{"compound": "H_i in amorphous InGaZnO4 with a low mass density of 5.24 g/cm³", "system": "mean value over the sites", "method": "DD-PBE0", "remark": "a learned potential made the glass; not checked against measurements; in r2SCAN it would probably ionise first at some sites; a larger cell would probably lower r2SCAN's barrier at some sites", "easiest single-hop barrier for conversion of metal-bound hydrogen to hydroxyl, charge state -1 [eV]": 1.23}